Relaxed structures from a DFT study of the reaction N-Zr(NH2)(NMe2)2* + NH3 → N-Zr(NH2)2(NMe2)* + HNMe2 (co-reactant's ligand exchange; following N-H* + Zr(NMe2)4 → N-Zr(NMe2)3* + HNMe2 and then N-Zr(NMe2)3* + NH3 → N-Zr(NH2)(NMe2)2* + HNMe2; the grafted Zr is bonded to one NH and one NH2 of the surface) on β-Si3N4(0001) with 6.0 NH2 and 6.0 NH per nm²

They can include metastable forms, forms that only their symmetry keeps from distorting, and reference structures, such as a clean host or a free molecule. Many lattices were held, and may come from another functional. Learned potentials proposed many of the starting structures, and made any amorphous part.

A slab (4 C, 61 H, 73 N, 45 Si and 1 Zr atoms), relaxed in r2SCAN+rVV10 with the first 60 atoms held:
184
Lattice="13.1581 0 0 -6.5791 11.3953 0 0 0 27.5" pbc="T T F"
H 10.907 0.976 6
H 6.859 1.361 6
H 1.971 1.461 6
H 4.328 4.775 6
H 0.28 5.159 6
H 8.55 5.26 6
H -2.251 8.573 6
H 6.859 8.958 6
H 1.971 9.058 6
H 4.546 1.866 6.36
H -0.657 2.727 6.36
H 9.268 3.005 6.359
H -2.033 5.664 6.36
H 5.922 6.525 6.36
H 2.69 6.803 6.359
H 4.546 9.463 6.36
H -0.657 10.323 6.36
H -3.89 10.602 6.359
N 8.772 0 7.197
Si 10.487 0.212 7.197
Si 7.731 1.378 7.197
Si 1.52 2.207 7.197
N -0.203 2.392 7.197
N 4.609 2.426 7.197
N 8.752 2.779 7.197
N 2.193 3.798 7.197
Si 3.908 4.011 7.197
Si 1.152 5.177 7.197
Si 8.099 6.006 7.197
N -1.97 6.225 7.197
N 6.376 6.19 7.197
N 2.173 6.577 7.197
N -4.386 7.597 7.197
Si -2.672 7.809 7.197
Si 7.731 8.975 7.197
Si 1.52 9.804 7.197
N -0.203 9.989 7.197
N 4.609 10.023 7.197
N -4.406 10.375 7.197
N 4.386 0 8.649
N 10.985 1.02 8.649
N 1.97 1.372 8.649
N 6.782 1.406 8.649
Si 5.059 1.591 8.649
Si -1.152 2.42 8.649
Si 9.251 3.586 8.649
N -2.193 3.798 8.649
N 4.406 4.818 8.649
N 0.203 5.205 8.649
N 8.549 5.171 8.649
Si -1.52 5.39 8.649
Si 5.427 6.218 8.649
Si 2.672 7.384 8.649
N 4.386 7.597 8.649
N -2.173 8.617 8.649
N 1.97 8.969 8.649
N 6.782 9.003 8.649
Si 5.059 9.188 8.649
Si -1.152 10.017 8.649
Si -3.908 11.183 8.649
N 8.774 0.002 10.133
Si 10.495 0.201 10.1
Si 7.738 1.391 10.101
Si 1.506 2.209 10.105
N -0.22 2.393 10.094
N 4.616 2.412 10.091
N 8.761 2.793 10.096
N 2.192 3.799 10.132
Si 3.914 3.999 10.108
Si 1.159 5.188 10.106
Si 8.083 6.007 10.101
N -1.961 6.21 10.096
N 6.36 6.187 10.094
N 2.181 6.591 10.093
N -4.387 7.597 10.134
Si -2.665 7.795 10.101
Si 7.739 8.99 10.101
Si 1.506 9.807 10.098
N -0.219 9.989 10.093
N 4.619 10.011 10.094
N -4.402 10.392 10.095
Si 5.071 1.583 11.549
Si 2.676 7.404 11.545
Si 5.078 9.177 11.549
Si -1.172 10.008 11.548
N 10.996 1 11.558
N 1.939 1.38 11.564
N 6.795 1.419 11.555
Si -1.161 2.413 11.555
Si 9.248 3.604 11.556
N 4.415 4.789 11.565
N 0.222 5.225 11.566
N 8.531 5.175 11.556
Si -1.496 5.389 11.558
Si 5.412 6.195 11.556
N 4.392 7.595 11.635
N -2.165 8.595 11.555
N 1.955 8.978 11.552
N 6.796 9.022 11.556
Si -3.92 11.205 11.559
N -2.2 11.393 11.636
N -2.192 3.802 11.652
N -0.156 2.448 12.939
N 4.557 2.436 12.923
N 8.762 2.72 12.937
N -2.026 6.247 12.944
N 6.424 6.232 12.932
N 2.191 6.533 12.919
N -0.168 10.029 12.928
N 4.542 10.03 12.93
N -4.405 10.322 12.938
Si 10.468 0.212 13.006
Si 7.717 1.367 13.02
Si 1.546 2.22 13.037
Si 1.158 5.18 13.041
Si 8.113 6.013 13.013
Si -2.682 7.828 13.019
Si 7.725 8.961 13.018
Si 1.522 9.813 13.005
Si 3.913 4.012 13.052
N 8.767 0.001 13.187
N 2.2 3.811 13.192
N -4.384 7.599 13.186
H 4.173 1.809 13.63
H 9.513 2.683 13.626
H -0.496 3.153 13.593
H -2.498 5.617 13.596
H 6.084 6.907 13.618
H 4.13 9.392 13.611
H -3.651 10.288 13.625
H -0.506 10.712 13.609
H 2.846 6.631 13.689
N 10.976 1.078 14.421
H 11.985 1.192 14.444
N 6.719 1.308 14.429
N 2.056 1.389 14.445
N 8.671 5.172 14.421
H -0.547 5.886 14.376
N -2.241 8.73 14.424
N 6.714 8.889 14.42
N 2.015 8.955 14.431
H 8.332 4.225 14.541
N 4.464 4.695 14.518
H 5.414 5.042 14.514
N 0.245 5.248 14.495
H 1.556 8.055 14.527
H 6.037 9.631 14.534
H 1.784 0.428 14.59
H 6.052 2.057 14.566
H -1.265 8.95 14.566
H 3.852 5.304 15.069
H 10.647 0.636 15.274
H 7.22 1.101 15.284
H 2.124 1.939 15.301
H 8.567 5.705 15.275
H -2.688 8.43 15.281
H 7.208 8.7 15.283
H 1.865 9.504 15.271
H -2.132 4.261 15.522
H -0.498 2.583 15.744
H 2.695 7.275 15.916
N 2.614 6.341 16.303
H 3.28 3.5 16.411
Zr 1.005 4.963 16.413
H 10.357 2.914 16.457
C -2.038 3.702 16.455
H -1.137 6.912 16.476
N -0.683 3.149 16.57
N 2.362 3.437 16.849
H 3.345 6.253 17.004
H -2.205 4.378 17.296
C -0.952 6.915 17.56
H 0.404 1.787 17.737
C -0.563 2.29 17.75
H 2.446 2.879 17.691
H 11.798 1.534 17.792
H -0.516 7.899 17.813
N -0.092 5.821 17.939
H -1.941 6.862 18.051
H -0.635 2.911 18.648
C 0.236 5.829 19.341
H 0.932 5.017 19.581
H 0.717 6.775 19.648
H -0.656 5.699 19.979

A slab (4 C, 61 H, 73 N, 45 Si and 1 Zr atoms), relaxed in r2SCAN+rVV10 with the first 60 atoms held:
184
Lattice="13.1581 0 0 -6.5791 11.3953 0 0 0 27.5" pbc="T T F"
H 10.907 0.976 6
H 6.859 1.361 6
H 1.971 1.461 6
H 4.328 4.775 6
H 0.28 5.159 6
H 8.55 5.26 6
H -2.251 8.573 6
H 6.859 8.958 6
H 1.971 9.058 6
H 4.546 1.866 6.36
H -0.657 2.727 6.36
H 9.268 3.005 6.359
H -2.033 5.664 6.36
H 5.922 6.525 6.36
H 2.69 6.803 6.359
H 4.546 9.463 6.36
H -0.657 10.323 6.36
H -3.89 10.602 6.359
N 8.772 0 7.197
Si 10.487 0.212 7.197
Si 7.731 1.378 7.197
Si 1.52 2.207 7.197
N -0.203 2.392 7.197
N 4.609 2.426 7.197
N 8.752 2.779 7.197
N 2.193 3.798 7.197
Si 3.908 4.011 7.197
Si 1.152 5.177 7.197
Si 8.099 6.006 7.197
N -1.97 6.225 7.197
N 6.376 6.19 7.197
N 2.173 6.577 7.197
N -4.386 7.597 7.197
Si -2.672 7.809 7.197
Si 7.731 8.975 7.197
Si 1.52 9.804 7.197
N -0.203 9.989 7.197
N 4.609 10.023 7.197
N -4.406 10.375 7.197
N 4.386 0 8.649
N 10.985 1.02 8.649
N 1.97 1.372 8.649
N 6.782 1.406 8.649
Si 5.059 1.591 8.649
Si -1.152 2.42 8.649
Si 9.251 3.586 8.649
N -2.193 3.798 8.649
N 4.406 4.818 8.649
N 0.203 5.205 8.649
N 8.549 5.171 8.649
Si -1.52 5.39 8.649
Si 5.427 6.218 8.649
Si 2.672 7.384 8.649
N 4.386 7.597 8.649
N -2.173 8.617 8.649
N 1.97 8.969 8.649
N 6.782 9.003 8.649
Si 5.059 9.188 8.649
Si -1.152 10.017 8.649
Si -3.908 11.183 8.649
Si 10.491 0.196 10.098
Si 7.739 1.389 10.1
Si 1.509 2.214 10.094
N -0.216 2.388 10.086
N 4.616 2.412 10.099
N 8.755 2.794 10.092
N 2.194 3.801 10.134
Si 3.915 4.001 10.104
Si 1.159 5.192 10.107
Si 8.084 6.009 10.1
N -1.956 6.215 10.095
N 6.359 6.19 10.094
N 2.181 6.593 10.096
N -4.385 7.599 10.13
Si -2.664 7.797 10.103
Si 7.737 8.986 10.103
Si 1.506 9.802 10.103
N -0.22 9.989 10.096
N 4.618 10.008 10.095
N -4.398 10.389 10.097
N 2.191 11.394 10.127
N 10.984 1.003 11.547
N 1.963 1.382 11.547
Si -1.176 2.408 11.532
Si 9.249 3.613 11.546
N 6.795 1.416 11.558
Si 5.075 1.586 11.558
N -2.193 3.803 11.629
N 4.411 4.799 11.558
N 0.223 5.213 11.561
N 8.533 5.182 11.554
Si -1.492 5.386 11.556
Si 5.416 6.208 11.558
Si 2.663 7.397 11.564
N -2.169 8.602 11.56
N 1.951 8.974 11.558
N 6.798 9.017 11.559
Si 5.077 9.184 11.559
Si -1.162 10.005 11.557
Si -3.912 11.198 11.556
N 4.387 -0.001 11.655
N 4.384 7.597 11.652
N -0.177 2.416 12.906
N 4.567 2.453 12.942
N 8.767 2.736 12.926
N -2.007 6.246 12.935
N 6.433 6.236 12.929
N 2.164 6.525 12.946
N -0.154 10.016 12.939
N 4.57 10.057 12.939
N -4.427 10.347 12.942
Si 10.486 0.234 13.019
Si 7.744 1.374 13.004
Si 1.512 2.218 12.985
Si 3.911 4.036 13.035
Si 8.125 6.017 13.018
Si -2.674 7.814 13.018
Si 7.724 8.968 13.027
Si 1.544 9.809 13.022
Si 1.124 5.17 13.059
N 8.775 0.004 13.174
N 2.2 3.789 13.203
N -4.378 7.608 13.184
H 9.531 2.676 13.602
H -0.532 3.093 13.583
H -2.39 5.616 13.64
H 2.918 6.473 13.636
H 6.092 6.915 13.612
H 4.153 9.427 13.626
H 4.38 1.835 13.727
H -3.754 10.417 13.699
H -0.518 10.645 13.65
N 10.875 1.141 14.427
N 4.356 4.944 14.419
N 8.687 5.184 14.423
N 6.73 8.895 14.435
N 2.105 8.983 14.425
N 6.789 1.396 14.466
H 8.394 4.223 14.545
N 0.28 4.982 14.519
H 5.33 5.204 14.492
N -2.183 8.653 14.464
N 1.72 1.496 14.561
H 6.278 2.265 14.594
H 1.825 8.02 14.555
H -1.174 8.723 14.558
H 6.05 9.629 14.58
H 1.099 0.696 14.661
H 11.81 1.437 14.678
H -0.442 5.654 14.754
H 2.646 1.16 14.862
H 10.357 0.867 15.251
H 7.393 1.25 15.27
H 4.009 4.508 15.28
H 8.602 5.707 15.285
H -2.557 8.178 15.282
H 7.21 8.656 15.292
H 2.074 9.504 15.29
H -2.391 10.554 15.308
H 5.166 0.463 15.396
N 4.22 0.138 15.607
Zr 1.134 3.585 15.916
H 3.711 2.394 16.279
H 1.369 6.683 16.296
H 4.101 0.152 16.616
N 3.105 3.154 16.566
N -0.337 2.363 16.733
H -1.73 3.936 16.716
H 12.243 0.329 16.93
H 10.705 2.331 16.899
H 0.833 0.643 17.013
C -1.584 2.953 17.174
C -0.149 1.042 17.286
C 1.41 6.364 17.341
H 3.533 3.63 17.352
N 1.033 4.975 17.458
H 2.433 6.557 17.712
H 0.735 7.016 17.926
H -1.613 3.084 18.269
H -0.208 1.045 18.388
C 1.038 4.557 18.841
H 0.739 3.509 18.929
H 2.04 4.654 19.299
H 0.351 5.165 19.454

A slab (4 C, 61 H, 73 N, 45 Si and 1 Zr atoms), relaxed in r2SCAN+rVV10 with the first 60 atoms held:
184
Lattice="13.1581 0 0 -6.5791 11.3953 0 0 0 27.5" pbc="T T F"
H 10.907 0.976 6
H 6.859 1.361 6
H 1.971 1.461 6
H 4.328 4.775 6
H 0.28 5.159 6
H 8.55 5.26 6
H -2.251 8.573 6
H 6.859 8.958 6
H 1.971 9.058 6
H 4.546 1.866 6.36
H -0.657 2.727 6.36
H 9.268 3.005 6.359
H -2.033 5.664 6.36
H 5.922 6.525 6.36
H 2.69 6.803 6.359
H 4.546 9.463 6.36
H -0.657 10.323 6.36
H -3.89 10.602 6.359
N 8.772 0 7.197
Si 10.487 0.212 7.197
Si 7.731 1.378 7.197
Si 1.52 2.207 7.197
N -0.203 2.392 7.197
N 4.609 2.426 7.197
N 8.752 2.779 7.197
N 2.193 3.798 7.197
Si 3.908 4.011 7.197
Si 1.152 5.177 7.197
Si 8.099 6.006 7.197
N -1.97 6.225 7.197
N 6.376 6.19 7.197
N 2.173 6.577 7.197
N -4.386 7.597 7.197
Si -2.672 7.809 7.197
Si 7.731 8.975 7.197
Si 1.52 9.804 7.197
N -0.203 9.989 7.197
N 4.609 10.023 7.197
N -4.406 10.375 7.197
N 4.386 0 8.649
N 10.985 1.02 8.649
N 1.97 1.372 8.649
N 6.782 1.406 8.649
Si 5.059 1.591 8.649
Si -1.152 2.42 8.649
Si 9.251 3.586 8.649
N -2.193 3.798 8.649
N 4.406 4.818 8.649
N 0.203 5.205 8.649
N 8.549 5.171 8.649
Si -1.52 5.39 8.649
Si 5.427 6.218 8.649
Si 2.672 7.384 8.649
N 4.386 7.597 8.649
N -2.173 8.617 8.649
N 1.97 8.969 8.649
N 6.782 9.003 8.649
Si 5.059 9.188 8.649
Si -1.152 10.017 8.649
Si -3.908 11.183 8.649
N 8.772 0 10.135
Si 10.493 0.2 10.101
Si 7.736 1.389 10.103
Si 1.506 2.208 10.102
N -0.22 2.39 10.095
N 4.618 2.413 10.095
N 8.76 2.791 10.095
N 2.192 3.798 10.127
Si 3.912 3.998 10.103
Si 1.158 5.19 10.103
Si 8.083 6.006 10.101
N -1.967 6.211 10.09
N 6.36 6.188 10.096
N 2.181 6.591 10.092
N 8.771 7.596 10.135
Si -2.666 7.798 10.1
Si 7.738 8.988 10.102
Si 1.506 9.803 10.103
N -0.218 9.99 10.094
N 4.617 10.011 10.094
N -4.399 10.389 10.095
Si -1.501 5.386 11.547
N 4.386 0.002 11.646
N 10.992 1.002 11.559
N 1.947 1.375 11.555
N 6.795 1.423 11.56
Si 5.073 1.59 11.561
Si -1.161 2.411 11.556
Si 9.246 3.6 11.555
N 4.411 4.796 11.558
N 0.214 5.225 11.551
N 8.528 5.172 11.558
Si 5.412 6.2 11.557
Si 2.666 7.396 11.555
N 4.386 7.593 11.642
N -2.168 8.603 11.553
N 1.953 8.973 11.557
N 6.793 9.02 11.556
Si 5.073 9.177 11.552
Si -1.163 10.009 11.554
Si -3.913 11.2 11.556
N 10.964 3.799 11.652
N -0.161 2.427 12.941
N 4.555 2.452 12.941
N 8.759 2.719 12.941
N -2.055 6.25 12.917
N 6.417 6.216 12.941
N 2.179 6.52 12.931
N -0.158 10.019 12.936
N 4.552 10.035 12.935
N -4.403 10.321 12.937
Si 10.474 0.213 13.008
Si 7.721 1.357 13.024
Si 1.54 2.21 13.021
Si 3.888 4.026 13.024
Si 1.134 5.167 13.037
Si 8.11 6.016 13.01
Si -2.692 7.834 13.014
Si 7.718 8.967 13.021
Si 1.534 9.797 13.024
N 2.185 3.801 13.174
N 8.763 7.602 13.183
N 2.195 11.392 13.191
H 4.126 1.823 13.624
H 9.51 2.681 13.627
H -0.477 3.14 13.601
H -2.502 5.618 13.579
H 2.933 6.482 13.617
H 6.074 6.893 13.624
H 4.121 9.399 13.608
H -3.65 10.282 13.626
H -0.499 10.695 13.621
H -0.592 5.891 14.258
N 10.986 1.071 14.444
N 6.72 1.293 14.426
N 2.092 1.388 14.431
N 4.329 4.919 14.434
N 0.137 5.187 14.418
N 8.661 5.175 14.439
N -2.235 8.718 14.423
N 6.717 8.893 14.428
N 2.085 8.965 14.435
H 1.793 0.428 14.543
H 11.998 1.175 14.477
H 8.295 4.231 14.525
H -1.252 8.923 14.542
H 6.035 9.63 14.549
H 6.026 2.016 14.556
H 5.311 5.106 14.582
H 1.761 8.017 14.586
H 10.669 0.574 15.272
H 7.188 1.053 15.29
H 1.902 1.931 15.272
H 3.872 4.608 15.285
H 8.441 5.708 15.275
H -2.645 8.382 15.284
H 7.221 8.713 15.287
H 2.021 9.504 15.289
H 11.127 2.933 15.464
H -2.511 4.477 15.588
H 2.726 6.237 15.996
N -1.942 3.768 16.056
Zr 0.327 4.795 16.455
N 2.067 5.918 16.698
H 0.654 0.822 16.894
H -0.813 1.806 16.935
H 10.725 3.558 16.923
H -0.361 7.699 16.876
N 0.98 2.905 17.15
H 2.824 1.847 17.28
C 0.187 1.71 17.359
H 2.915 3.592 17.616
H 2.337 6.335 17.583
H -1.988 7.625 17.591
C 2.297 2.702 17.741
C -0.936 7.313 17.726
N -0.801 5.879 17.819
H 0.077 1.475 18.433
H -0.567 7.824 18.633
H 2.224 2.479 18.819
H -2.639 5.508 18.822
C -1.551 5.332 18.922
H -1.389 4.251 19.004
H -1.249 5.774 19.886

A slab (4 C, 61 H, 73 N, 45 Si and 1 Zr atoms), relaxed in r2SCAN+rVV10 with the first 60 atoms held:
184
Lattice="13.1581 0 0 -6.5791 11.3953 0 0 0 27.5" pbc="T T F"
H 10.907 0.976 6
H 6.859 1.361 6
H 1.971 1.461 6
H 4.328 4.775 6
H 0.28 5.159 6
H 8.55 5.26 6
H -2.251 8.573 6
H 6.859 8.958 6
H 1.971 9.058 6
H 4.546 1.866 6.36
H -0.657 2.727 6.36
H 9.268 3.005 6.359
H -2.033 5.664 6.36
H 5.922 6.525 6.36
H 2.69 6.803 6.359
H 4.546 9.463 6.36
H -0.657 10.323 6.36
H -3.89 10.602 6.359
N 8.772 0 7.197
Si 10.487 0.212 7.197
Si 7.731 1.378 7.197
Si 1.52 2.207 7.197
N -0.203 2.392 7.197
N 4.609 2.426 7.197
N 8.752 2.779 7.197
N 2.193 3.798 7.197
Si 3.908 4.011 7.197
Si 1.152 5.177 7.197
Si 8.099 6.006 7.197
N -1.97 6.225 7.197
N 6.376 6.19 7.197
N 2.173 6.577 7.197
N -4.386 7.597 7.197
Si -2.672 7.809 7.197
Si 7.731 8.975 7.197
Si 1.52 9.804 7.197
N -0.203 9.989 7.197
N 4.609 10.023 7.197
N -4.406 10.375 7.197
N 4.386 0 8.649
N 10.985 1.02 8.649
N 1.97 1.372 8.649
N 6.782 1.406 8.649
Si 5.059 1.591 8.649
Si -1.152 2.42 8.649
Si 9.251 3.586 8.649
N -2.193 3.798 8.649
N 4.406 4.818 8.649
N 0.203 5.205 8.649
N 8.549 5.171 8.649
Si -1.52 5.39 8.649
Si 5.427 6.218 8.649
Si 2.672 7.384 8.649
N 4.386 7.597 8.649
N -2.173 8.617 8.649
N 1.97 8.969 8.649
N 6.782 9.003 8.649
Si 5.059 9.188 8.649
Si -1.152 10.017 8.649
Si -3.908 11.183 8.649
N 8.773 0.002 10.129
Si 10.494 0.201 10.1
Si 7.737 1.391 10.101
Si 1.505 2.206 10.107
N -0.219 2.39 10.094
N 4.616 2.412 10.095
N 8.756 2.794 10.093
N 2.193 3.796 10.137
Si 3.913 3.998 10.102
Si 1.157 5.186 10.105
Si 8.083 6.008 10.101
N -1.962 6.212 10.094
N 6.358 6.19 10.095
N 2.182 6.588 10.095
N -4.387 7.598 10.132
Si -2.665 7.796 10.101
Si 7.738 8.989 10.102
Si 1.508 9.807 10.1
N -0.217 9.989 10.093
N 4.619 10.011 10.094
N -4.399 10.392 10.095
N 10.992 1.004 11.552
N 1.947 1.376 11.57
N 6.793 1.419 11.556
Si 5.074 1.585 11.555
Si -1.17 2.417 11.551
Si 9.24 3.604 11.554
N 10.956 3.803 11.639
N 4.409 4.796 11.556
N 0.216 5.213 11.556
N 8.526 5.176 11.555
Si -1.501 5.385 11.554
Si 5.412 6.205 11.556
Si 2.668 7.403 11.552
N 4.387 7.599 11.648
N -2.164 8.597 11.554
N 1.96 8.98 11.553
N 6.798 9.025 11.558
Si 5.077 9.186 11.555
Si -1.161 10.003 11.553
Si -3.909 11.199 11.556
N -2.191 11.393 11.644
N 4.548 2.447 12.933
N -0.17 2.459 12.929
N 8.75 2.726 12.936
N -2.023 6.246 12.937
N 6.43 6.242 12.931
N 2.155 6.529 12.922
N -0.157 10.012 12.935
N 4.562 10.051 12.936
N -4.38 10.312 12.94
Si 10.477 0.229 13.013
Si 7.722 1.362 13.018
Si 1.518 2.212 13.033
Si 3.891 4.022 13.026
Si 1.125 5.168 13.044
Si 8.122 6.013 13.016
Si -2.676 7.823 13.018
Si 7.73 8.962 13.018
Si 1.536 9.806 13.016
N 8.773 -0.001 13.18
N 2.188 3.804 13.215
N -4.381 7.6 13.182
H 9.514 2.672 13.612
H -0.516 3.127 13.618
H -2.461 5.613 13.609
H 6.104 6.941 13.602
H 4.157 9.415 13.623
H -3.602 10.227 13.599
H -0.501 10.684 13.623
H 4.202 1.819 13.656
H 2.723 6.731 13.737
H 1.772 0.338 14.357
N 10.907 1.139 14.411
N 6.718 1.299 14.424
H 5.449 5.07 14.37
N 8.682 5.177 14.422
H -0.542 5.847 14.447
N -2.236 8.729 14.422
N 6.725 8.9 14.424
N 2.081 8.982 14.439
N 1.922 1.338 14.48
H 8.379 4.22 14.549
N 4.488 4.756 14.472
N 0.202 5.15 14.48
H 6.064 9.656 14.548
H 11.877 1.373 14.575
H 6.083 2.071 14.578
H -1.253 8.92 14.56
H 1.656 8.097 14.686
H 3.937 5.512 14.877
H 1.284 1.663 15.216
H 10.441 0.864 15.264
H 7.205 1.053 15.276
H 8.612 5.705 15.282
H -2.664 8.395 15.276
H 7.23 8.712 15.282
H 2.138 9.582 15.253
H 3.732 3.797 15.942
H 2.85 2.431 16.085
H -1.813 5.997 16.226
H -1.617 3.614 16.327
Zr 1.021 4.709 16.356
N 2.988 3.353 16.507
N 2.64 6.054 16.672
H 11.462 1.947 16.894
H 3.603 5.893 16.942
H 2.424 7.018 16.905
N 0.24 2.804 16.956
C -1.206 2.918 17.07
C -1.546 6.267 17.253
H -1.684 7.358 17.356
H 0.219 0.758 17.5
H 3.333 3.225 17.453
N -0.188 5.883 17.567
H 1.769 1.57 17.736
C 0.687 1.716 17.793
H -2.283 5.786 17.921
H -1.525 3.265 18.068
H 0.432 1.87 18.858
C 0.16 6.26 18.918
H 1.189 5.965 19.147
H 0.087 7.351 19.071
H -0.503 5.787 19.662

A slab (4 C, 61 H, 73 N, 45 Si and 1 Zr atoms), relaxed in r2SCAN+rVV10 with the first 60 atoms held:
184
Lattice="13.1581 0 0 -6.5791 11.3953 0 0 0 27.5" pbc="T T F"
H 10.907 0.976 6
H 6.859 1.361 6
H 1.971 1.461 6
H 4.328 4.775 6
H 0.28 5.159 6
H 8.55 5.26 6
H -2.251 8.573 6
H 6.859 8.958 6
H 1.971 9.058 6
H 4.546 1.866 6.36
H -0.657 2.727 6.36
H 9.268 3.005 6.359
H -2.033 5.664 6.36
H 5.922 6.525 6.36
H 2.69 6.803 6.359
H 4.546 9.463 6.36
H -0.657 10.323 6.36
H -3.89 10.602 6.359
N 8.772 0 7.197
Si 10.487 0.212 7.197
Si 7.731 1.378 7.197
Si 1.52 2.207 7.197
N -0.203 2.392 7.197
N 4.609 2.426 7.197
N 8.752 2.779 7.197
N 2.193 3.798 7.197
Si 3.908 4.011 7.197
Si 1.152 5.177 7.197
Si 8.099 6.006 7.197
N -1.97 6.225 7.197
N 6.376 6.19 7.197
N 2.173 6.577 7.197
N -4.386 7.597 7.197
Si -2.672 7.809 7.197
Si 7.731 8.975 7.197
Si 1.52 9.804 7.197
N -0.203 9.989 7.197
N 4.609 10.023 7.197
N -4.406 10.375 7.197
N 4.386 0 8.649
N 10.985 1.02 8.649
N 1.97 1.372 8.649
N 6.782 1.406 8.649
Si 5.059 1.591 8.649
Si -1.152 2.42 8.649
Si 9.251 3.586 8.649
N -2.193 3.798 8.649
N 4.406 4.818 8.649
N 0.203 5.205 8.649
N 8.549 5.171 8.649
Si -1.52 5.39 8.649
Si 5.427 6.218 8.649
Si 2.672 7.384 8.649
N 4.386 7.597 8.649
N -2.173 8.617 8.649
N 1.97 8.969 8.649
N 6.782 9.003 8.649
Si 5.059 9.188 8.649
Si -1.152 10.017 8.649
Si -3.908 11.183 8.649
Si 10.491 0.196 10.098
Si 7.739 1.389 10.1
Si 1.508 2.213 10.097
N -0.216 2.388 10.087
N 4.616 2.411 10.099
N 8.755 2.794 10.092
N 2.195 3.8 10.13
Si 3.915 4 10.103
Si 1.16 5.191 10.106
Si 8.084 6.01 10.1
N -1.957 6.216 10.095
N 6.36 6.192 10.093
N 2.182 6.592 10.095
N -4.385 7.599 10.13
Si -2.664 7.797 10.102
Si 7.737 8.987 10.104
Si 1.506 9.802 10.103
N -0.22 9.99 10.097
N 4.618 10.008 10.095
N -4.399 10.391 10.099
N 2.191 11.394 10.128
N 10.985 1.002 11.547
Si -1.178 2.411 11.532
Si 9.249 3.613 11.546
N 1.958 1.383 11.554
N 6.796 1.414 11.559
Si 5.075 1.585 11.558
N -2.194 3.805 11.628
N 4.416 4.797 11.554
N 0.224 5.213 11.558
N 8.532 5.182 11.554
Si -1.491 5.387 11.555
Si 5.417 6.208 11.556
Si 2.664 7.396 11.563
N 4.384 7.596 11.65
N -2.171 8.603 11.559
N 1.95 8.973 11.559
N 6.798 9.018 11.559
Si 5.077 9.182 11.558
Si -1.164 10.005 11.557
Si -3.915 11.201 11.559
N 4.385 -0.001 11.656
N -0.183 2.426 12.909
N 4.57 2.451 12.943
N 8.769 2.732 12.925
N -2.005 6.249 12.935
N 6.433 6.238 12.928
N 2.165 6.526 12.944
N -0.157 10.015 12.94
N 4.567 10.052 12.938
N -4.43 10.35 12.945
Si 10.483 0.229 13.015
Si 7.745 1.371 13.004
Si 1.504 2.223 12.993
Si 3.913 4.035 13.03
Si 8.125 6.017 13.017
Si -2.675 7.816 13.018
Si 7.724 8.969 13.028
Si 1.54 9.805 13.023
Si 1.129 5.166 13.052
N 8.774 0 13.177
N 2.205 3.789 13.184
N -4.379 7.609 13.184
H 9.533 2.674 13.602
H -0.528 3.116 13.578
H -2.375 5.619 13.646
H 2.919 6.475 13.633
H 6.092 6.917 13.61
H 4.147 9.421 13.623
H 4.369 1.83 13.722
H -3.757 10.421 13.703
H -0.52 10.644 13.651
N 10.884 1.133 14.423
N 4.358 4.942 14.414
N 8.684 5.182 14.424
N 6.728 8.893 14.435
N 2.094 8.979 14.432
N 6.79 1.398 14.466
H 8.39 4.221 14.537
N 0.285 4.982 14.511
H 5.333 5.201 14.484
N -2.19 8.656 14.465
H 11.824 1.437 14.637
N 1.696 1.515 14.579
H 6.272 2.264 14.585
H 1.795 8.023 14.575
H -1.182 8.727 14.568
H 6.047 9.627 14.577
H 1.076 0.713 14.678
H -0.401 5.685 14.758
H 2.62 1.181 14.885
H 10.404 0.829 15.26
H 7.396 1.265 15.271
H 4.017 4.502 15.276
H 8.583 5.701 15.287
H -2.574 8.186 15.28
H 7.21 8.658 15.293
H 2.063 9.512 15.29
H -2.399 10.567 15.312
H 5.166 0.471 15.389
N 4.219 0.152 15.606
Zr 1.129 3.638 15.969
H 3.708 2.416 16.226
H 2.269 6.253 16.208
H 4.105 0.173 16.615
H 10.653 2.527 16.641
N 3.113 3.167 16.555
H -1.718 4.109 16.638
N -0.386 2.493 16.788
H 12.163 0.467 16.967
C -1.668 3.103 17.068
H 0.74 0.774 17.197
C 1.905 6.223 17.243
C -0.259 1.182 17.379
H 3.54 3.585 17.374
H 1.342 7.156 17.424
N 1.091 5.05 17.475
H 2.794 6.249 17.899
H 11.307 3.191 18.152
H -0.416 1.207 18.47
C 0.674 4.96 18.85
H 0.095 4.048 19.014
H 0.051 5.822 19.147
H 1.535 4.939 19.542
